Simulation summary

formula, symmetry, method, result
Hf₂Al, I4/mcm, r2SCAN, E_surf for the lowest-energy termination of the most easily formed face 1.92 J/m2
Ca₂Ni₇, R3̄m, r2SCAN, E_surf for the lowest-energy termination of the most easily formed face 0.92 J/m2; electron work function for the energetically most favorable surface orientation and termination 2.09 eV
Sc₂NiSi, Amm2, r2SCAN, E_surf for the lowest-energy termination of the most easily formed face 1.33 J/m2
Th₄Ni₂InGe₄, C2/m, r2SCAN, E_surf for the lowest-energy termination of the most easily formed face 0.92 J/m2; electron work function for the energetically most favorable surface orientation and termination 4.18 eV
Sc₂AsSe, R3̄m, r2SCAN, E_surf for the lowest-energy termination of the most easily formed face 0.65 J/m2; electron work function for the energetically most favorable surface orientation and termination 3.26 eV
full-Heusler ScPd₂Sn, -, r2SCAN, E_surf for the lowest-energy termination of the most easily formed face 1.07 J/m2
BiPt2Te3, P-3m1, r2SCAN+rVV10, E_surf for the lowest-energy termination of the most easily formed face 0.39 J/m2; electron work function for the energetically most favorable surface orientation and termination 4.47 eV
ScReAl, Imma, r2SCAN, E_surf for the lowest-energy termination of the most easily formed face 1.25 J/m2; electron work function for the energetically most favorable surface orientation and termination 3.78 eV
SrGa2O4, P21/c, r2SCAN, E_surf for the lowest-energy termination of the most easily formed face 0.98 J/m2
Ti₃AlO, Pm3̄m, r2SCAN, E_surf for the lowest-energy termination of the most easily formed face 1.34 J/m2; electron work function for the energetically most favorable surface orientation and termination 2.96 eV
ScHfSi₂, Amm2, r2SCAN, E_surf for the lowest-energy termination of the most easily formed face 1.37 J/m2; electron work function for the energetically most favorable surface orientation and termination 3.39 eV
Sc₅Te₈, C2/m, r2SCAN, E_surf for the lowest-energy termination of the most easily formed face 0.28 J/m2
LaPtIn, P6̄2m, r2SCAN+rVV10, E_surf for the lowest-energy termination of the most easily formed face 1.19 J/m2
Mg₄RhAg₃, Im3̄m, r2SCAN, E_surf for the lowest-energy termination of the most easily formed face 0.91 J/m2; electron work function for the energetically most favorable surface orientation and termination 4.14 eV
Sc₃SiC, Pm3̄m, r2SCAN, E_surf for the lowest-energy termination of the most easily formed face 1.10 J/m2; electron work function for the energetically most favorable surface orientation and termination 3.02 eV
η-carbide-type Ti₃Zn₃O, -, r2SCAN+rVV10, E_surf for the lowest-energy termination of the most easily formed face 1.87 J/m2